Calculated properties

Na2LaInTe4 (P2/m, No. 10)
functional: MACE-MPA-0 (machine-learned potential)
Voigt–Reuss–Hill shear modulus: 11.27 GPa
Young's modulus (Voigt–Reuss–Hill average): 28.54 GPa
isotropic Poisson ratio (VRH): 0.266
v_L (polycrystal): 2.643 km/s
shear sound speed (polycrystalline): 1.492 km/s
Debye temperature from elastic wave velocities: 153.7 K

Cs2MgCdBr6 (Fm-3m)
functional: PET-MAD-S 1.6 (machine-learned potential)
Voigt–Reuss–Hill shear modulus: 15.54 GPa
Young's modulus (Voigt–Reuss–Hill average): 39.17 GPa
C11: 47.69 GPa
C12: 16.98 GPa
C44: 15.67 GPa
isotropic Poisson ratio (VRH): 0.260

ordered HgS0.5Te0.5 (I-42d, No. 122)
functional: PBEsol
Voigt–Reuss–Hill shear modulus: 14.60 GPa
Young's modulus (Voigt–Reuss–Hill average): 39.91 GPa
C11: 60.87 GPa
C12: 44.19 GPa
C13: 44.63 GPa
C33: 60.52 GPa

SrCaZr2O6 (Imm2)
functional: rigid-ion Morse (force field)
Voigt–Reuss–Hill shear modulus: 89.04 GPa
Young's modulus (Voigt–Reuss–Hill average): 228.2 GPa
isotropic Poisson ratio (VRH): 0.282
v_L (polycrystal): 7.695 km/s
shear sound speed (polycrystalline): 4.242 km/s
Debye temperature from elastic wave velocities: 589.2 K

CdCN2 (C2/m, No. 12)
functional: PET-OMAD-S (machine-learned potential)
Voigt–Reuss–Hill shear modulus: 21.48 GPa
Young's modulus (Voigt–Reuss–Hill average): 59.81 GPa
isotropic Poisson ratio (VRH): 0.392
v_L (polycrystal): 4.998 km/s
shear sound speed (polycrystalline): 2.105 km/s
Debye temperature from elastic wave velocities: 301.0 K

SrPdF6 (Fm-3m, No. 225)
functional: LDA
Voigt–Reuss–Hill shear modulus: 20.18 GPa
Young's modulus (Voigt–Reuss–Hill average): 54.54 GPa
C11: 161.2 GPa
C12: 10.88 GPa
C44: 4.69 GPa

Li2BaP2 (I4/mmm, No. 139)
functional: PET-OMAD-S (machine-learned potential)
Voigt–Reuss–Hill shear modulus: 46.27 GPa
Young's modulus (Voigt–Reuss–Hill average): 102.1 GPa
C11: 123.1 GPa
C12: 5.39 GPa
C13: 11.87 GPa
C33: 85.54 GPa

BiSc3In2N6 (P3m1, No. 156)
functional: PET-OMat-S (machine-learned potential)
Voigt–Reuss–Hill shear modulus: 102.2 GPa
Young's modulus (Voigt–Reuss–Hill average): 255.1 GPa
C11: 315.0 GPa
C12: 101.2 GPa
C13: 88.55 GPa
C33: 333.0 GPa